r2SCAN molecular dynamics run on NH₂/NH-terminated a-Si₃N₄, reconstructed, then dosed with HF at 3.4 nm⁻², recoil ejection of Si from the surface, kick along the outward normal to the Si atom and not to its ligands, which has 3 Si-N and 1 Si-F bonds to the surface or its ligands and lies 2.02 Å below the highest atom, 1.16 nm² cell at 0 K (remark: not checked against measurements; a learned potential made the glass) finished: estimated residual outward kinetic energy of SiF after escape, for a recoil energy of 19 eV = 0.96 eV